First-principles data

| crystal | space group | system | functional | remark | overall reaction energy per atom removed [eV] |
|---|---|---|---|---|---|
| Cl-terminated (-111) surface of monoclinic HfO2 with 9.2 Cl atoms per nm² | - | reaction Hf* + 4 Cl* + 4 C2H6(g) → Hf vacancy + Hf(C2H5)4(g) + 4 HCl(g) at a top Hf atom (originally bonded to 4 O and 3 Cl), 1.31 nm² cell | r²SCAN+rVV10 | this method missed its lab check on which materials etch; includes the strain of a crowded layer; may include a rearrangement of the surface | 10.90 |
| β-ZrF4(-111) surface | - | reaction Zr* + 4 F* + 2 Si(CH3)3(OCH3)(g) → Zr vacancy + ZrF2(OCH3)2(g) + 2 SiF(CH3)3(g) at a top Zr atom (originally bonded to 6 F), 1.80 nm² cell | r²SCAN+rVV10 | this method missed its lab check on which materials etch | 2.49 |
| HfF4(100) surface | - | reaction Hf* + 4 F* + 4 Zn(C2H5)2(g) → Hf vacancy + Hf(C2H5)4(g) + 4 ZnF(C2H5)(g) at a top Hf atom (originally bonded to 6 F), 1.52 nm² cell | r²SCAN+rVV10 | this method missed its lab check on which materials etch | 8.52 |
| amorphous AlOF (a-AlOF) | - | reaction Al* + 3 F* + 3 HCOOH(g) → Al vacancy + Al(HCOO)3(g) + 3 HF(g) at a top Al atom (originally bonded to 4 F and 2 O), in a rebuilt form of the surface, 1.39 nm² cell | rev-vdW-DF2//r²SCAN+rVV10 | r2SCAN+rVV10 missed its lab check on which materials etch; one site of one small amorphous model | 4.68 |
| bulk CdF2 crystal | Fm-3m | etch reaction CdF2(s) + Hhfac(g) → CdF(hfac)(g) + HF(g) | HSE06-D3(BJ)//r²SCAN+rVV10 | only r2SCAN+rVV10 has a lab check's verdict | 2.49 |
| fluorinated m-ZrO2(-111) with 18.0 F/nm² | - | reaction Zr* + 4 F* + 2 Zn(C2H5)2(g) → Zr vacancy + ZrF2(C2H5)2(g) + 2 ZnF(C2H5)(g) at a top Zr atom (originally bonded to already come out onto the surface, 6.4 Å from its site, and has 6 F), in a rebuilt form of the surface, 1.33 nm² cell | ωB97M-V//r²SCAN+rVV10 | r2SCAN+rVV10 missed its lab check on which materials etch; the surface has many rebuilt forms, and lower ones may exist; the surface is metastable, as it has a lower form | 4.94 |
| CoCl2(10-14) surface | - | reaction Co* + 2 Cl* + H(Me2amd)(g) → Co vacancy + CoCl(Me2amd)(g) + HCl(g) (Me2amd = N,N'-dimethylacetamidinate) at a top Co atom (originally bonded to 5 Cl), 1.49 nm² cell | RPBE//r²SCAN+rVV10 | r2SCAN+rVV10 missed its lab check on which materials etch | 1.11 |
| bulk YF3 crystal | Pnma | etch reaction YF3(s) + H2(g) → YHF2(g) + HF(g) | HSE06-D3(BJ)//r²SCAN+rVV10 | only r2SCAN+rVV10 has a lab check's verdict | 6.74 |
| bulk La2O3 crystal | P-3m1 | etch reaction 1/2 La2O3(s) + 3 Hacac(g) → La(acac)3(g) + 1.5 H2O(g) | rev-vdW-DF2//r²SCAN+rVV10 | only r2SCAN+rVV10 has a lab check's verdict | -0.26 |
| bulk AlF3 | R-3c | etch reaction AlF3(s) + 2 THF(g) → AlF3(THF)2(g) | rev-vdW-DF2//r²SCAN+rVV10 | only r2SCAN+rVV10 has a lab check's verdict | 0.57 |
| bare α-Al2O3(0001) | - | reaction Al* + 3 Hacac(g) → Al vacancy holding 3 H + Al(acac)3(g) at a top Al atom (originally bonded to 3 O), 1.37 nm² cell | ωB97M-V//r²SCAN+rVV10 | r2SCAN+rVV10 missed its lab check on which materials etch | -3.21 |
| bulk LaF3 crystal | P-3c1 | etch reaction LaF3(s) + 2 iPrOH(g) → LaF(OiPr)2(g) + 2 HF(g) | RPBE//r²SCAN+rVV10 | only r2SCAN+rVV10 has a lab check's verdict | 3.78 |
| bulk MgCl2 | R-3m | etch reaction MgCl2(s) + 2 N2H4(g) → MgCl2(N2H4)2(g) | RPBE//r²SCAN+rVV10 | only r2SCAN+rVV10 has a lab check's verdict | -0.43 |
| bulk NiCl2 crystal | R-3m | etch reaction NiCl2(s) + H(Me2amd)(g) → NiCl(Me2amd)(g) + HCl(g) (Me2amd = N,N'-dimethylacetamidinate) | r²SCAN+rVV10 | - | 2.67 |
| bulk CaO | Fm-3m | etch reaction CaO(s) + 2 H(Me2amd)(g) → Ca(Me2amd)2(g) + H2O(g) (Me2amd = N,N'-dimethylacetamidinate) | RPBE//r²SCAN+rVV10 | only r2SCAN+rVV10 has a lab check's verdict | 1.34 |
| HfF4(100) + 1 HfF4 unit | - | reaction Hf* + 4 F* + pyridine(g) → HfF4(py)(g) (py = pyridine) at the added Hf atom (originally bonded to 6 F), 1.52 nm² cell | rev-vdW-DF2//r²SCAN+rVV10 | not checked against measurements | 0.33 |
| LiF(100) surface | - | reaction Li* + F* + HCOOH(g) → Li vacancy + Li(HCOO)(g) + HF(g) at a top Li atom (originally bonded to 5 F), 1.18 nm² cell | RPBE//r²SCAN+rVV10 | r2SCAN+rVV10 missed its lab check on which materials etch | 2.89 |
| fluorinated (110) surface of rutile SnO2 bearing 9.3 F atoms per nm² | - | reaction Sn* + 4 F* + CH4(g) → Sn vacancy + SnF3(CH3)(g) + HF(g) at a top Sn atom (originally bonded to 5 O and 1 F), 1.29 nm² cell | r²SCAN+rVV10 | this method missed its lab check on which materials etch; sensitive to the slab's thickness | 6.27 |
| δ-ZnCl2(100) | - | reaction Zn* + 2 Cl* + N2H4(g) → Zn vacancy + ZnCl2(N2H4)(g) at a top Zn atom (originally bonded to 4 Cl), 1.82 nm² cell | HSE06-D3(BJ)//r²SCAN+rVV10 | not checked against measurements | 1.60 |
| MnCl2(10-14) | - | reaction Mn* + 2 Cl* + CH4(g) → Mn vacancy + MnCl(CH3)(g) + HCl(g) at a top Mn atom (originally bonded to 5 Cl), 1.58 nm² cell | RPBE//r²SCAN+rVV10 | r2SCAN+rVV10 missed its lab check on which materials etch | 3.07 |
| sixfold-coordinated site on ScF3(100) | - | reaction Sc* + 3 F* + 3 Hacac(g) → Sc vacancy + Sc(acac)3(g) + 3 HF(g) at a top Sc atom (originally bonded to 6 F), 1.62 nm² cell | ωB97M-V//r²SCAN+rVV10 | r2SCAN+rVV10 missed its lab check on which materials etch; includes a rearrangement of the surface; the vacancy's form may be peculiar to r2SCAN+rVV10 | 3.08 |
| GaF3(01-12) + 1 GaF3 unit | - | reaction Ga* + 3 F* + 3 Hhfac(g) → Ga(hfac)3(g) + 3 HF(g) at the added Ga atom (originally bonded to 6 F), 2.01 nm² cell | ωB97M-V//r²SCAN+rVV10 | r2SCAN+rVV10 missed its lab check on which materials etch | 1.20 |
| bulk Ir | Fm-3m | etch reaction Ir(s) + 2 HCl(g) + 2 CO(g) → IrCl2(CO)2(g) + H2(g) | RPBE//r²SCAN+rVV10 | only r2SCAN+rVV10 has a lab check's verdict; a structure isn't fully relaxed | -0.55 |
| NiF2(110) surface | - | reaction Ni* + 2 F* + 2 HCl(g) → Ni vacancy + NiCl2(g) + 2 HF(g) at a top Ni atom (originally bonded to 5 F), 1.20 nm² cell | rev-vdW-DF2//r²SCAN+rVV10 | r2SCAN+rVV10 missed its lab check on which materials etch; its electronic state is in doubt | 2.94 |